DFT results

| compound | space group | system | functional | remark | result |
|---|---|---|---|---|---|
| AlB5As6 | Amm2 | - | r²SCAN+rVV10 | doubtful: it includes the strain energy of another functional's geometry | formation energy 0.38 eV/atom |
| TiZrPb2O6 | Pmm2 | +4.5% biaxial (001) strain at constant perpendicular cell length | PBEsol | doubtful: the cells may differ in a second way, such as a distortion that only some of them made, so their differences needn't come from the stated change | mean distance to the nearest neighbour 2.024 Å; shortest distance from Ti to its first shell of neighbours 1.779 Å; longest distance from Ti to its first shell of neighbours 2.372 Å |
| Ti6HfN7 | C2/m | -2.4% strain along [001], no Poisson relaxation | r2SCAN | - | mean distance to the nearest neighbour 2.095 Å; shortest distance from N to its first shell of neighbours 2.060 Å; longest distance from N to its first shell of neighbours 2.185 Å |
| SnZrSe4 | P2/m | in the ZrSnS4 lattice | PBE+D3(BJ) | - | mean distance to the nearest neighbour 2.654 Å; mean distance from the Se site to its 3 nearest neighbours 2.673 Å |